Within r2SCAN+rVV10//rev-vdW-DF2, loss of one I atom from adsorbed WOI4 to the surface, forming WOI3* and I*, on Si-terminated WSi2(112) in the tetragonal phase (remark: the same calculation in rev-vdW-DF2 missed its lab check; the surface itself rearranges) is found to have an activation barrier from the adsorbed reactant of 0.17 eV and an energy of the transition state relative to the gas-phase reactant of -3.94 eV.

Within r2SCAN+rVV10//rev-vdW-DF2, the reaction AlCl3F* → AlCl2F* + Cl* on Al-terminated Al3Ta(110) (remark: the same calculation in rev-vdW-DF2 missed its lab check) is found to have an activation barrier from the adsorbed reactant of 0.03 eV.

the reaction cyclo[CH2CH2CH2CH2CH2CH]* → cyclo[CH2CH2CH2CH2CHCH]* + H* on Si-terminated C49-TiSi2(021) (axes a < c < b) was studied in rev-vdW-DF2 (remark: this method missed its lab check), where its activation barrier from the adsorbed reactant equals 1.35 eV.

Within RPBE//rev-vdW-DF2, the reaction Mo((CH3)3CNH)((CH3)3CN)(NH2)* → Mo((CH3)3CNH2)((CH3)3CN)(NH)* on Mo/N-terminated β-Mo2N(001) (remark: the program warned about an electronic state) is found to have an activation barrier from the adsorbed reactant of 1.03 eV.